DFT results

Q: What does ωB97M-V//ωB97X-D3(BJ) give for Cl⁻ formation from gas-phase ReO2Cl3⁻ by neutral loss of ReO2Cl2 (remark: not checked against measurements)?
A: The D(0 K) is 2.23 eV.

Q: What does ωB97M-V//ωB97X-D3(BJ) give for F⁻ formation from gas-phase RuOF3⁻ by neutral loss of RuOF2 (remark: not checked against measurements; a ground state's spin is unsure)?
A: The D(0 K) is 3.29 eV.

Q: What does ωB97M-V//ωB97X-D3(BJ) give for the gas-phase dissociation AlCl2(NSi2H6)⁻ → AlCl(NSi2H6) + Cl⁻ (remark: not checked against measurements)?
A: The D(0 K) is 2.61 eV.

Task: estimate the ωB97M-V//ωB97X-D3(BJ) result for the gas-phase dissociation GaH3(thf)⁻ (in loosely held pieces) → GaH2(thf) + H⁻ (thf: tetrahydrofuran) (remark: not checked against measurements; the ion is at best metastable; a dipole-bound anion wouldn't show in this basis).
Answer: D(0 K) 2.61 eV

Task: estimate the ωB97M-V//ωB97X-D3(BJ) result for the gas-phase dissociation GeMe2(SiH3)⁺ → GeMe2 + SiH3⁺ (remark: not checked against measurements; a structure keeps a stray imaginary mode).
Answer: D(0 K) 3.40 eV

Task: estimate the ωB97M-V//ωB97X-D3(BJ) result for the gas-phase dissociation SiHEt2⁺ → SiHEt + C2H5⁺ (remark: not checked against measurements).
Answer: D(0 K) 4.09 eV

Task: estimate the ωB97M-V//ωB97X-D3(BJ) result for the gas-phase dissociation ZrMeF3⁺ → ZrMeF2⁺ + F (remark: not checked against measurements).
Answer: D(0 K) 4.34 eV

Q: What does ωB97M-V//ωB97X-D3(BJ) give for the gas-phase dissociation Zr(NEt2)2⁻ → Zr(NEt2) + NEt2⁻ (remark: not checked against measurements; a ground state's spin is unsure)?
A: The D(0 K) is 3.47 eV.

Q: What does ωB97M-V//ωB97X-D3(BJ) give for the gas-phase dissociation ScCl3(AsH3)⁺ → ScCl2(AsH3) + Cl⁺ (remark: not checked against measurements)?
A: The D(0 K) is 8.25 eV.

Task: estimate the ωB97M-V//ωB97X-D3(BJ) result for gas-phase fragmentation of the PCl5⁻ anion to PCl4⁻ and atomic chlorine (remark: not checked against measurements).
Answer: D(0 K) 1.46 eV

Task: estimate the ωB97M-V//ωB97X-D3(BJ) result for the gas-phase dissociation InH2(OEt)⁺ → InH(OEt)⁺ + H (remark: not checked against measurements).
Answer: D(0 K) 1.14 eV

Q: What does ωB97M-V//ωB97X-D3(BJ) give for the reaction AlH(SiH3)⁺(g) → AlH⁺(g) + SiH3(g) (remark: not checked against measurements)?
A: The D(0 K) is 3.11 eV.

Q: What does ωB97M-V//ωB97X-D3(BJ) give for the gas-phase dissociation SnMe3(OSiH3)⁻ → SnMe3⁻ + SiH3O (remark: not checked against measurements; the ion is at best metastable; a dipole-bound anion wouldn't show in this basis)?
A: The D(0 K) is 2.74 eV.

Q: What does ωB97M-V//ωB97X-D3(BJ) give for the reaction PCl2(NCO)⁺(g) → PCl2⁺(g) + NCO(g) (remark: not checked against measurements)?
A: The D(0 K) is 2.56 eV.

Q: What does ωB97M-V//ωB97X-D3(BJ) give for the formation of H⁺ and V(O)H2 by cleavage of the rearranged molecular ion V(O)H3⁺ in the gas phase (remark: not checked against measurements; unsure, as CCSD(T) disagrees; spin-contaminated; lacks the spin-orbit correction)?
A: The D(0 K) is 8.41 eV.

Task: estimate the ωB97M-V//ωB97X-D3(BJ) result for the gas-phase dissociation GaH2(OEt)⁺ → GaH(OEt) + H⁺ (remark: not checked against measurements).
Answer: D(0 K) 7.65 eV

Q: What does ωB97M-V//ωB97X-D3(BJ) give for the gas-phase dissociation Co(MeCp)(CO)2⁺ → Co(CO)2⁺ + MeCp (remark: not checked against measurements; the double hybrid and the other functionals disagree)?
A: The D(0 K) is 3.24 eV.

Task: estimate the ωB97M-V//ωB97X-D3(BJ) result for the gas-phase dissociation SnEtCl⁻ → SnEt + Cl⁻ (remark: not checked against measurements).
Answer: D(0 K) 1.64 eV

Task: estimate the ωB97M-V//ωB97X-D3(BJ) result for the gas-phase dissociation Co(CO)(NO)(OH2)⁻ (in loosely held pieces) → Co(CO)(NO)⁻ + H2O (remark: not checked against measurements; spin-contaminated).
Answer: D(0 K) 0.36 eV

Q: What does ωB97M-V//ωB97X-D3(BJ) give for the gas-phase dissociation GaCl2(OtBu)⁺ → GaCl2⁺ + OtBu (remark: not checked against measurements)?
A: The D(0 K) is 2.36 eV.

Q: What does ωB97M-V//ωB97X-D3(BJ) give for the reaction CH3CF2CH3⁺(g) → CH3CF2⁺(g) + CH3(g) (parent molecule: 2,2-difluoropropane) (remark: not checked against measurements)?
A: The D(0 K) is 0.64 eV.

Task: estimate the ωB97M-V//ωB97X-D3(BJ) result for gas-phase fragmentation of the SnFI2⁻ anion to SnFI⁻ and atomic iodine (remark: not checked against measurements).
Answer: D(0 K) 3.15 eV

Task: estimate the ωB97M-V//ωB97X-D3(BJ) result for the gas-phase dissociation Ir(Me-amd)(C2H4)2⁺ → Ir(C2H4)2⁺ + Me-amd (Me-amd: N,N'-dimethylacetamidinato) (remark: not checked against measurements; a ground state's spin is unsure).
Answer: D(0 K) 4.43 eV

Q: What does ωB97M-V//ωB97X-D3(BJ) give for the gas-phase dissociation Ru(allyl)I⁻ → RuI⁻ + allyl (remark: not checked against measurements)?
A: The D(0 K) is 3.41 eV.